DFT results

## TiNbSi2 (space group Immm, no. 71)
r2SCAN results
formation energy from the elements: -0.46 eV per atom

## MnS (manganese sulfide) (space group P6_3/mmc, no. 194), pressure: 2 GPa
rSCAN results
remark: doubtful
average Fermi velocity: 3.622 10⁵ m/s